Computed values

With r2SCAN+D3(BJ)-ATM, we obtain for As substituting for Si (next to 4 Nb, 9 Si and 1 Ti) in TiNb2Si6 in C222 (1 in 24) a D(E) averaged from about 0.4 eV below to about 0.4 eV above EF of 0.287 states/eV per atom.
With SCAN, we obtain for ScNbPd6 in P4/mmm a D(E) averaged from about 0.4 eV below to about 0.4 eV above EF of 0.420 states/eV per atom.
With rev-vdW-DF2, we obtain for an indium dopant on an aluminum site (In(Al)) (3-fold site) in IrAl3 in P63/mmc (16.7% In) a D(E) averaged from about 0.4 eV below to about 0.4 eV above EF of 0.252 states/eV per atom.
Calculations on the (100) surface plane of Cr3Rh4 in I4/mmm (5.3 Å film) with r2SCAN+rVV10 (remark: doubtful: it includes the strain energy of another functional's geometry) yield a γ_surf of 2.9 J m-2.
With HSE06, we obtain for a platinum dopant on a silicon site (Pt(Si)) (6-fold site) in gamma-Si3N4 in Fd-3m (16.7% Pt) a lattice constant a of 7.875 Å, an average distance from the impurity site to the 6 nearest atoms of 2.005 Å and a change in average atomic volume of 6.486 %.
Calculations on the (101) surface plane of Nb5WMn4 in P4/mmm (12.0 Å film) with PBEsol yield a mean nearest-neighbor separation of 2.616 Å, a film thickness (nucleus to nucleus) of 11.21 Å and a minimum nearest-neighbour distance of 2.559 Å.
With PET-OMat-S (machine-learned potential), we obtain for the (100) surface plane of ErTiSi in P4/nmm (4.0 Å film) a γ_surf of 1.5 J m-2.
With LDA, we obtain for Bi substituting for Se in a sheet of Mo2SSeTe2 (1 in 6) (remark: doubtful) a total spin moment per cell of 0.466 μB and a largest single-site spin moment (m_max) of 0.097 μB.
With PBEsol, we obtain for La2Zn3Ag5 in C2 (remark: doubtful: the cell and its end members may not have kept one structure) a ΔH_mix relative to LaZn4 (Cmcm) and LaAg4 (Cmcm) of -8.144 meV/atom.
Calculations on the neutral lanthanum self-interstitial (La(i)) in La3GeSe2 in Immm (30-atom cell) with r2SCAN+SOC yield a D(E) averaged from about 0.4 eV below to about 0.4 eV above EF of 0.456 states/eV per atom.
Calculations on RhCoZnAl in F-43m with r²SCAN yield a volume of 12 Å^3/atom.
With r²SCAN, we obtain for a selenium dopant on an arsenic site (Se(As)) in Sc2PAs in P4/mmm (1 in 8) a lattice constant a of 3.816 Å, a unit-cell edge length c of 5.397 Å, an average distance from the impurity site to the 6 nearest atoms of 2.737 Å and a change in average atomic volume of -0.112 %.